At the r2SCAN meta-GGA level, Mn impurity at the (11$\bar{2}$2) symmetric tilt boundary with [1$\bar{1}$00] tilt axis in hexagonal close-packed Ru (solute swapped for a Ru atom 2.3 Å from the plane of the boundary, one per 0.95 nm² of boundary area) (remark: this method missed its lab check) shows an E$_{seg}$ vs. substitutional solute in bulk Ru (E$_{seg}$ < 0: segregation favored) of -0.04 eV.
According to r2SCAN meta-GGA, Zn at the coincidence interface of Ru(0001) with N-terminated TiN(111) (substituting on the most compressed Ru site, one solute atom per 1.01 nm², matched at 16:13 surface cells, rotated by 13.9°, TiN strained by 0.3% and 0.3%) (remark: not checked against measurements; an idealized interface, with no sites tried inside the TiN) has an E$_{seg}$ vs. substitutional solute in bulk Ru (E$_{seg}$ < 0: segregation favored) of -0.65 eV.
According to r2SCAN+rVV10, Cu at the coincidence interface of Ru(0001) with two sheets of graphene (substituting on the most compressed Ru site, one solute atom per 0.82 nm², matched at 13:16 surface cells, rotated by 13.9°, graphene strained by -1% and -1%) (remark: not checked against measurements; an idealized interface, with no sites tried inside the graphene) has an E$_{seg}$ vs. substitutional solute in bulk Ru (E$_{seg}$ < 0: segregation favored) of -0.59 eV.
At the r2SCAN meta-GGA level, P at the coincidence interface of Ru(0001) with Si-terminated 3C-SiC(111) (most stable interstitial site, one solute atom per 0.76 nm², matched at 4:3 surface cells, rotated by 30°, SiC strained by 1.4% and 1.4%) (remark: not checked against measurements; an idealized interface, with no sites tried inside the SiC) shows an E$_{seg}$ vs. substitutional solute in bulk Ru (E$_{seg}$ < 0: segregation favored) of 0.72 eV.